First-principles data

HSE predicts that Cu5AgPt4 [Pmmm, orthorhombic] has a calculated band gap of 0.0 eV.